formula; symmetry; case; theory; electron affinity [eV]
(10-1) Y2GeO5 surface; C2/c, no. 15; terminated by O over O and Y, from the bulk band edges; r2SCAN; 2.54
rubidium chromium oxide Rb2CrO4; Pnma, no. 62; (100)-oriented surface, terminated by Rb over 2 O, O, Cr and O, from the bulk band edges; HSE06; 2.61
(100) alpha-As2Te3 surface; C2/m, no. 12; terminated by Te over As, from the bulk band edges; HSE06; 4.19
MgP4; P21/c; (001) surface, ending in half a plane of P over 2 P, from the bulk band edges; HSE06; 4.48
(10-11) hexagonal FeInO3 surface; -; terminated by half a layer of In over 2 O, from the bulk band edges; r2SCAN+U; 3.48
(100) SrGeO3 surface; Pm-3m, no. 221; terminated by SrO over GeO2, from the bulk band edges; HSE06; 2.27
lead selenide PbSe3; P2_1/m, no. 11; (001)-oriented surface, terminated by Se over Pb, from the bulk band edges; HSE06; 4.47
(100) Mg2Cd2Te3Se surface; C2, no. 5; terminated by Cd (out of MgCd) over 2 Te, MgCd and TeSe, from the bulk band edges; HSE06; 3.58
gadolinium titanium oxide Gd2Ti2O7; C2/m, no. 12; (010)-oriented surface, terminated by Gd over 2 O, from the bulk band edges; r2SCAN; 1.35
(10-10) hexagonal CrSi2 surface; -; terminated by 2 Si over Si, from the bulk band edges; r2SCAN; 3.98
Zn2GeSiAs4; I-4; (110) surface, ending in ZnGeAs2 over ZnSiAs2, from the bulk band edges; HSE06; 3.89
(110) Be2GeSiN4 surface; I-4, no. 82; terminated by BeGeN2 over BeSiN2, from the bulk band edges; r2SCAN; 2.67
lithium magnesium ruthenium hydride LiMg4Ru2H13; P6_3/mmc, no. 194; (10-10)-oriented surface, terminated by half a layer of Mg4H6 over 4 H, from the bulk band edges; HSE06; 1.47
Cd2SnAs4; Pnma; (101) surface, ending in Cd2As over As, from the bulk band edges; HSE06; 3.93
Cs4PbO3; P21; (100) surface, ending in Cs over Cs and O, from the bulk band edges; HSE06; -0.72
lanthanum iridium silicide LaIr3Si7; R-3c, no. 167; (11-23)-oriented surface, terminated by Si over 2 Si, from the bulk band edges; HSE06; 3.94
potassium zinc beryllium fluoride KZnBe3F9; P-6c2, no. 188; (11-20)-oriented surface, terminated by F over half a layer of Be2F4, F, Be and 4 F, from the bulk band edges; HSE06; 3.05
(010) CsSCN surface; Pnma, no. 62; terminated by CsSCN over CsSCN, from the bulk band edges; HSE06; 0.52
half-Heusler TaCoSn; F-43m; (311) surface, ending in Co over Ta, from the bulk band edges; r2SCAN; 3.22
Ba2MnTeO6; Fm-3m; (110) surface, ending in 2 O over Ba2MnTeO2, from the bulk band edges; r2SCAN+U; 3.72
(102) CuHg2BS4 surface; I-4, no. 82; terminated by 2 S over CuHg2BS, from the bulk band edges; HSE06; 4.73
(20-1) Zn(N3)2 surface; C2, no. 5; terminated by half a layer of N over N, from the bulk band edges; HSE06; 2.27
(111) low-temperature GeS2 surface; Fdd2, no. 43; terminated by S over S and 2 S, from the bulk band edges; r2SCAN+rVV10; 3.75
strontium gallium aluminum telluride SrGaAlTe4; P4/nbm, no. 125; (210)-oriented surface, terminated by Te over Sr (out of SrGaAl), Te, Te, GaAl (out of SrGaAl) and Te, from the bulk band edges; HSE06; 3.23